Computed values

| crystal | space group | case | functional | remark | result | experiment |
|---|---|---|---|---|---|---|
| triclinic Bi3InO16Ta4 | P1 | - | r²SCAN+rVV10 | - | electron effective mass 2.36 mₑ | - |
| CuGeAsTe | Pmn21 | - | r²SCAN+rVV10 | - | V/N 24.0 A^3/atom | - |
| rock-salt BrRb | - | - | HSE06 | - | calculated Eg^dir 5.53 eV; calculated electronic band gap Eg with SOC included 5.36 eV | band gap = 7.4 eV (rocksalt) |
| trigonal ordered GaTe0.5S0.5 | P3m1 | - | rev-vdW-DF2 | - | ΔEf -0.32 eV atom⁻¹ | - |
| In2S3 | I41md | - | r²SCAN+rVV10 | - | mass density 3.63 g/cm3; energy relative to the most stable decomposition products 108 meV atom⁻¹; cohesive energy 3.57 eV atom⁻¹ | In2S3 (I41/amd): density = 4.63 g/cm³, cohesive energy = 3.45 eV per atom (heats of formation) |
| La3Ga5SnO14 | P321 | - | PBEsol | - | net magnetization 0.00 Bohr magnetons per atom | - |
| Rb2ZnSnSe4 | Fddd | - | r2SCAN | - | V/N 33.7 A^3/atom | - |
| cubic O6Sc3Y | Ia-3 | iron replacing scandium | r²SCAN, against HSE06's band edges | - | donor level below the CBM 4.17 eV; defect acceptor level above the valence band edge 3.52 eV; depth of the deepest CTL from the closest band edge 1.89 eV | - |
| triclinic Al8Mg7N8O8Sr | P1 | treated as non-magnetic | HSE06 | - | mass density 3.23 g/cm3 | - |
| tetragonal CrF4Rb | P4/mbm | - | a search for hops corrected in HSE06 (with a learned potential, which alone relaxed some or all structures) | here with no correction for the supercell's size | Em(V_F) along the lowest-barrier path (HSE06) 0.471 eV | - |
| AuSi | Pnma | (010) surface | r²SCAN+rVV10 | - | work function Φ 4.83 eV | - |
| orthorhombic Ge2Mg6Si | Immm | - | HSE06 | - | calculated Eg^dir 0.77 eV | - |
| orthorhombic AgN8Ti15 | Imm2 | - | r2SCAN | - | V/N 12.5 A^3/atom | - |
| tetragonal GeNbSb | P4/nmm | oxygen interstitial | r2SCAN | - | O binding energy (one added atom) 0.53 eV; V(host + one O atom) − V(host) 13.5 Å³; total magnetic moment of the cell with one extra O atom relative to the pristine cell 0.00 μ_B | - |
| tetragonal Cd2MgSe4Zn | I-42m | - | r²SCAN+rVV10 | - | net magnetization 0.00 Bohr magnetons per atom | - |
| rhombohedral Ga4O9Sr3 | R32 | (01-15) facet | r2SCAN | perhaps lowered by a distortion | surface energy γ 0.78 J m-2 | - |
| Cd2MnTe3 | P3m1 | - | r²SCAN+rVV10 | - | calculated band gap 1.57 eV | - |
| tetragonal Ag2BeSiTe4 | I-4 | face: (1 0 0) | a search for surface states (r²SCAN+rVV10) | - | calculated portion of the bandgap spanned by surface states 0.27 eV; calculated intrusion of filled surface bands into the bulk gap 0.27 eV; calculated in-gap extent of unoccupied surface states below the bulk CBM 0.00 eV | - |
| monoclinic AlGa2InO6 | C2/c | - | HSE06 | - | calculated band gap 3.89 eV | - |
| LuAg2Cd | Fm-3m | - | r2SCAN | - | mass density 10.43 g/cm3; energy relative to the most stable decomposition products -3 meV atom⁻¹; cohesive energy 3.04 eV atom⁻¹; total density of states (TDOS) at EF 0.52 per eV per atom | - |
| orthorhombic As3Ge3Rb | Pnma | - | r2SCAN | - | V/N 27.9 A^3/atom | - |
| Cu2InGaSe4 | I-42m | - | r2SCAN | - | calculated band gap 0.10 eV | - |
| tetragonal Pd5Rh | P4/mmm | - | r²SCAN+rVV10 | - | mass density 12.01 g/cm3; energy relative to the most stable decomposition products 25 meV atom⁻¹; cohesive energy 4.65 eV atom⁻¹; total density of states (TDOS) at EF 1.13 per eV per atom | - |
| monoclinic Al15Cu8MnO32 | C2/m | - | r²SCAN+U | the magnetic order is undecided | net magnetization 0.07 Bohr magnetons per atom | - |